At the PBE level, the (101) surface of RhPb2 (I4/mcm) (11.0 Å film) shows an electron work function of 3.98 eV.
According to rev-vdW-DF2, a (110)-oriented surface of alpha-WB (I41/amd, #141) (4.4-Å-thick slab) (remark: doubtful: it includes the strain energy of another functional's geometry) has a surface energy per unit area of 2.78 J m-2.
At the MS2 level, PtCo4Ru2Ge2Si2 (P3m1, #156) shows a N(E) within ~0.4 eV of EF of 0.649 states/eV per atom, a spin polarization near the Fermi level of -14.43 % and a highest spin moment of any atom of 1.803 Bohr magnetons.
At the PBE+D3(BJ) level, NaLiCl2 (P4/mmm) (remark: doubtful: the cell and its end members may not have kept one structure) shows a NaCl–LiCl mixing energy (Fm-3m endmembers as reference) of 41.96 meV per atom.
According to TPSS, Ti substituting for Sc (site 3 of 3) in ScAlN2 (Cm) (1 in 6) (remark: doubtful: it includes the strain energy of another functional's geometry) has a substitution energy of 1.23 eV.
At the PBE+D3(BJ) level, a two-dimensional crystal of MoSSe (P63mc, #186) (3L) (remark: doubtful) shows a valence band maximum below the vacuum level of 3.83 eV.
At the PBEsol level, a (10-10)-oriented surface of TaTiC2 (R-3m, #166) (4.5-Å-thick slab) shows a surface energy per unit area of 4.42 J m-2.
According to PBEsol, substitutional chlorine on the oxygen site (Cl_O) in MgO (Fm-3m, #225) (1 out of 16) (remark: doubtful) has a substitution energy of 7.30 eV.
According to PBEsol, a (010)-oriented surface of ZnCd2S2Se (Imm2, #44) (18.2-Å-thick slab) has a surface energy per unit area of 0.44 J m-2.
At the PBEsol level, NbTa2N3 (P-6, #174) (remark: doubtful) shows a N(E) within ~0.4 eV of EF of 0.120 states/eV per atom.
According to r2SCAN, a (11-20)-oriented surface of EuGe2-type SrGe2 (8.2-Å-thick slab) has a nearest-neighbor distance averaged over all atoms of 2.770 Å, a geometric slab thickness excluding atomic radii of 6.592 Å and a shortest interatomic contact of 2.487 Å.
According to r2SCAN+rVV10, Ir2P (Fm-3m, #225) (remark: doubtful: it includes the strain energy of another functional's geometry) has a ΔEf of -0.46 eV atom⁻¹.
At the WC level, a (110)-oriented surface of Co2PdPt (Pmmm, #47) (4.4-Å-thick slab) shows a N(E) within ~0.2 eV of EF of 1.356 states/eV per atom, a spin polarization near the Fermi level of -74.14 % and a highest spin moment of any atom of 2.039 Bohr magnetons.
According to LAK, a two-dimensional crystal of Pt2SnS2Te2Se2 has a ΔEf of -0.37 eV atom⁻¹.
At the PBE level, Bi4Sb2STe8 (C2/m, #12) (remark: doubtful: the gap is so narrow that the bands may be inverted) shows a conduction-band effective mass of 0.09 m0.
At the PBE level, a (100)-oriented surface of Ni3CoFe2 (C2, #5) (6.1-Å-thick slab) shows an electron work function of 4.88 eV.
At the LDA level, a neutral boron interstitial (B_i) in rutile IrO2 (24-site supercell) shows a N(E) within ~0.4 eV of EF of 0.397 states/eV per atom.
At the LDA level, CoNiSi2 (Pmm2) shows a N(E) within ~0.4 eV of EF of 0.410 states/eV per atom, a spin polarization near the Fermi level of -15.02 % and a highest spin moment of any atom of 0.252 Bohr magnetons.
According to r2SCAN, substitutional nitrogen on the carbon site (N_C) (site 3 of 3) in Hf8C5 (R-3m, #166) (1 out of 10) has a N(E) within ~0.4 eV of EF of 0.348 states/eV per atom.
According to LDA, substitutional antimony on the germanium site (Sb_Ge) in GeCS4 (I-4, #82) (1 out of 5) has a net spin magnetic moment per cell of 1 Bohr magnetons and a highest spin moment of any atom of 0.175 Bohr magnetons.
At the WC level, a (001)-oriented surface of Sn4Pt (Ccce, #68) (6.5-Å-thick slab) (remark: doubtful: it includes the strain energy of another functional's geometry) shows a surface energy per unit area of 0.82 J m-2.
At the r2SCAN level, substitutional tungsten on the hafnium site (W_Hf) in MoHfN2 (P3m1, #156) (1 out of 9) shows a N(E) within ~0.4 eV of EF of 0.482 states/eV per atom.
At the rev-vdW-DF2 level, TaWTe4 (P-6m2, #187) shows a ΔEf of -0.17 eV atom⁻¹.
According to PBE, a two-dimensional crystal of MoNbS4 (with -1% equibiaxial strain applied in the sheet plane) (remark: doubtful) has a N(E) within ~0.4 eV of EF of 0.472 states/eV per atom.